Calculated properties

DFT (PBEsol) predicts that Cu self-diffusion along the Σ19 (331)[1-10] symmetric tilt grain boundary in fcc Cu (remark: the same calculation in r2SCAN missed its lab check) has an E_m of the Cu vacancy along [1-10] of 0.31 eV, an E_m of the Cu vacancy along [11-6] of 0.36 eV, a self-interstitial migration barrier along [1-10] (Cu) of 0.36 eV and a self-interstitial migration barrier along [11-6] (Cu) of 0.51 eV.